First-principles data

We ran RPBE//r2SCAN+rVV10 on the reaction N2H4(g) → NH2* + NH2* (dissociative adsorption; NH2 goes to the N rest atom and NH2 to the Ga adatom) at an adatom and the nearest rest atom (bare Ga and bare N) on GaN (000-1) surface, 2×2, Ga adatoms, otherwise adsorbate-free (A = 1.05 nm² per surface cell) (remark: not checked against measurements) and found that its E_ads before reaction (negative = bound) is -1.07 eV and its product energy referenced to the separated reactants is -2.17 eV.
When Al(N(CH3)2)2(acac)* → Al(N(CH3)2)2* + acac* on the Al/Ir-terminated IrAl(110) surface (acac: acetylacetonate) is calculated with rev-vdW-DF2 (remark: the saddle has no imaginary mode on a rigid slab; the barrier may be too low, as DFT didn't follow the whole path), the Al-O bond length in the transition state (breaking bond) is 2.42 Å, the net adsorbate charge at the transition state from Bader analysis is -0.47 e and the ZPVE correction to the forward barrier height is -0.08 eV.